Ti3TlN [Pm-3m]
functional: r2SCAN meta-GGA
bulk modulus: 165 GPa